DFT results

compound	space group	system	experiment	method	remark	result
ordered HgTe0.5Se0.5	P-4m2	-	-	DFT (PBE)	-	volume per atom 33.7 Å^3/atom
Al7Cu	P2/m	neutral Al vacancy (VAl) (site 1 of 5), 32-atom host supercell, Cu-rich regime	-	SevenNet-l3i5 (machine-learned potential)	-	defect formation energy 0.36 eV
GeSe	-	sheet	-	revPBE	-	CBM depth below vacuum 3.17 eV
GaZn2Ni3	P4/mmm	-	-	MACE-MPA-0 (machine-learned potential)	-	volume per atom 12.2 Å^3/atom
Na4H3F	P4/mmm	(110) slab, t_film = 11.8 Å	-	HSE06@PBE	-	ionization potential (IP) 5.06 eV
rock-salt MgS	Fm-3m	(001) slab, t_film = 7.8 Å	-	DFT (PBE)	-	ionization potential (IP) 5.58 eV
ordered CrP0.5As0.5	Pmn2_1	(100) slab, t_film = 4.7 Å	-	PW91	doubtful	average DOS within approximately ±0.2 eV of the Fermi level 0.519 states/eV per atom
beta-cristobalite SiO2	I-42d	(110) slab, t_film = 5.3 Å	SiO2 (amorphous): electron affinity 0.9 eV (300 K, approximate)	HSEsol	-	CBM depth below vacuum 2.87 eV
YSc3InN5	Imm2	(010) surface, 6.9 Å film	-	DFT (r2SCAN)	-	ionization potential (IP) 3.83 eV
Zn2CaSb2	P-3m1	(11-20) slab, t_film = 6.6 Å	-	DFT (r2SCAN)	doubtful: it includes the strain energy of another functional's geometry	surface energy γ 0.56 J/m^2
Zn3S2Se	Cm	Sb substituting for S (site 1 of 4), 12.5% Sb	-	DFT (PBEsol)	doubtful	total magnetic moment per cell 0.113 Bohr magnetons; largest atomic spin magnetic moment 0.027 Bohr magnetons
C	Fd-3m	(111) surface, 16.4 Å film, hydrogen-capped	bulk C (diamond, Fd-3m): smallest direct gap 7.3 eV (298 K)	hybrid DFT (HSE06)	-	calculated lowest direct band-gap energy E_dir 3.241 eV